Computed values

The (100) surface plane of ordered Mg$_{0.5}$Hg$_{0.5}$S in Pna2$_{1}$ (14.2 Å film) was studied in HSE06, where its average nearest-neighbor distance equals 2.432 Å, its geometric slab thickness excluding atomic radii equals 12.28 Å and its shortest nearest-neighbor distance equals 2.339 Å.